Simulation summary

crystal; space group; system; method; remark; total energy with respect to the P-3m1 structure [meV per atom]
ordered Hg0.5Zn0.5Se; P-4m2; -; rev-vdW-DF2; -; -131.3
ordered Si0.5Sn0.5; Fm-3m; -; GFN1-xTB (tight binding); -; -93.32
millerite (NiS); -; -; MACE-MPA-0 (machine-learned potential); -; -85.57
monoclinic Y2O3; C2/m; -; PBE; -; -23.27
wurtzite CuI; P63mc; -; PET-OMat-S (machine-learned potential); doubtful: it includes the strain energy of another functional's geometry; 3.66
La2O3; P6/mmm; initial structure: P321; AM05; doubtful: it includes the strain energy of another functional's geometry; 220.3
Na2NiO2; P21/m; -; PBE+U; doubtful: it includes the strain energy of another functional's geometry; -144.6
Au3In; Pm-3m; -; PET-MAD-S 1.6 (machine-learned potential); -; -63.39
ordered Sn0.5Ge0.5; P63mc; -; PBE; doubtful: it includes the strain energy of another functional's geometry; -81.04
H2NiO2; P3m1; -; LDA; "not the ground state; doubtful: it includes the strain energy of another functional's geometry"; 231.6
zinc blende Si0.5Ge0.5; -; -; revPBE; -; -3.24